Computed values

Calculations on D03 Fe3Al (ε_biax = -1% in the (001) plane) with HSE06 (remark: doubtful: the run may have ended in a false, metastable or unconverged electronic or spin state) yield a lowest zone-centre optic mode frequency (negative when imaginary) of 163.1 cm^-1.

Calculations on CaBiS2Br (C2/m) ((010) in-plane biaxial strain of +3%, no out-of-plane cell relaxation) with r2SCAN yield a lowest zone-centre optic mode frequency (negative when imaginary) of 29.26 cm^-1, an orientationally averaged electronic relative permittivity ε_r,∞ of 5.283 and a directionally averaged long-wavelength refractive index of 2.298.

With PBEsol, we obtain for K2HgSiS4 (I-42m) a lowest zone-centre optic mode frequency (negative when imaginary) of 36.58 cm^-1, an orientationally averaged electronic relative permittivity ε_r,∞ of 4.856 and a directionally averaged long-wavelength refractive index of 2.204.

With HSEsol, we obtain for C54 TiSi2 (+2.4% uniaxial strain parallel to [100]) a lowest zone-centre optic mode frequency (negative when imaginary) of 183.2 cm^-1.

Calculations on VCrB2 (Amm2) (under an applied pressure of 5 GPa) with HSE06 yield a lowest zone-centre optic mode frequency (negative when imaginary) of 285.0 cm^-1.

With HSE06, we obtain for Mg2Cd3Se3Te2 (R3m) (ε = -3.6% along [0001], all other strain components zero) a lowest zone-centre optic mode frequency (negative when imaginary) of 22.03 cm^-1.

With PBEsol, we obtain for NiP (Cmcm) (on the lattice of MoP) a lowest zone-centre optic mode frequency (negative when imaginary) of -146.0 cm^-1.

With r2SCAN, we obtain for MgLa2ZrO6 (R3) (remark: doubtful) a lowest zone-centre optic mode frequency (negative when imaginary) of -41.74 cm^-1, an orientationally averaged electronic relative permittivity ε_r,∞ of 4.443, a directionally averaged long-wavelength refractive index of 2.108 and a birefringence (n_e − n_o) of -0.105.

Calculations on LaYInZn (F-43m) with PBEsol+SOC yield a lowest zone-centre optic mode frequency (negative when imaginary) of 93.46 cm^-1.

Calculations on ScAg2GaS4 (I-4) with HSE06 yield a lowest zone-centre optic mode frequency (negative when imaginary) of 38.40 cm^-1.

With rVV10, we obtain for Nb3Te2 (I4/mmm) ((001) in-plane biaxial strain of +2%, no out-of-plane cell relaxation) a lowest zone-centre optic mode frequency (negative when imaginary) of 44.52 cm^-1.

Calculations on CaZrBi2 (R-3m) (+1.2% uniaxial strain along [1-100]) with PBEsol yield a lowest zone-centre optic mode frequency (negative when imaginary) of 86.37 cm^-1.

Calculations on Ir3In (Pm-3m) with optB86b-vdW yield a lowest zone-centre optic mode frequency (negative when imaginary) of 96.99 cm^-1.

Calculations on VSnS2Se2 (P-3m1) with r²SCAN+rVV10 yield a lowest zone-centre optic mode frequency (negative when imaginary) of 19.84 cm^-1.

With PBEsol, we obtain for Al2Sc3N5 (C2/m) a lowest zone-centre optic mode frequency (negative when imaginary) of 191.3 cm^-1, an orientationally averaged electronic relative permittivity ε_r,∞ of 8.887 and a directionally averaged long-wavelength refractive index of 2.981.

Calculations on NbMn4Al (F-43m) with MACE-MPA-0 (machine-learned potential) yield a lowest zone-centre optic mode frequency (negative when imaginary) of 94.71 cm^-1.

Calculations on ZnS (R3m) with r2SCAN yield a lowest zone-centre optic mode frequency (negative when imaginary) of 57.64 cm^-1, an orientationally averaged electronic relative permittivity ε_r,∞ of 5.407, a directionally averaged long-wavelength refractive index of 2.325 and a birefringence (n_e − n_o) of 0.012. In experiments on ZnS (sphalerite, F-43m), the refractive index is 2.35 (at 589 nm). In experiments on ZnS (wurtzite, P63mc), the size of the birefringence is 0.004 (single crystal, at 1400 nm). In experiments on ZnS (zincblende, F-43m), the electronic permittivity is 5.14.

Calculations on LiIrS2 (P-3m1) with PET-OMat-S (machine-learned potential) yield a lowest zone-centre optic mode frequency (negative when imaginary) of 156.3 cm^-1, an orientation-averaged phonon thermal conductivity at room temperature of 12.16 W m⁻¹ K⁻¹, a κ_ph(300 K) perpendicular to the c axis of 17.43 W m⁻¹ K⁻¹, a κ_L along the c axis at room temperature of 1.624 W m⁻¹ K⁻¹ and an orientation-averaged phonon thermal conductivity at room temperature for isotopically pure material of 12.26 W m⁻¹ K⁻¹.

Calculations on Sn2SeS3 (R-3m) (-1.2% biaxial strain in the (0001) plane) with r2SCAN yield a lowest zone-centre optic mode frequency (negative when imaginary) of 59.79 cm^-1.

Calculations on YZrF6 (Fm-3m) (+0.5% uniaxial strain parallel to [110]) with PET-OMAD-S (machine-learned potential) yield a lowest zone-centre optic mode frequency (negative when imaginary) of 34.24 cm^-1.

Calculations on Al2BP2As (P3m1) (ε_biax = -1% in the (10-10) plane) with r2SCAN yield a lowest zone-centre optic mode frequency (negative when imaginary) of 94.08 cm^-1, an orientation-averaged phonon thermal conductivity at room temperature of 46.97 W m⁻¹ K⁻¹, a κ_ph(300 K) perpendicular to the c axis of 50.55 W m⁻¹ K⁻¹, a κ_L along the c axis at room temperature of 39.82 W m⁻¹ K⁻¹ and an orientation-averaged phonon thermal conductivity at room temperature for isotopically pure material of 47.32 W m⁻¹ K⁻¹.

Calculations on Cs2Sn2Cl5I (Amm2) (ε_biax = +2% in the (001) plane) with r2SCAN yield a lowest zone-centre optic mode frequency (negative when imaginary) of -109.5 cm^-1.

With HSE06, we obtain for LuTaO4 (P2/c) a lowest zone-centre optic mode frequency (negative when imaginary) of 85.29 cm^-1.

Calculations on HIrSSe (R3m) with PBEsol yield a lowest zone-centre optic mode frequency (negative when imaginary) of 217.1 cm^-1, an orientationally averaged electronic relative permittivity ε_r,∞ of 9.186 and a directionally averaged long-wavelength refractive index of 3.031.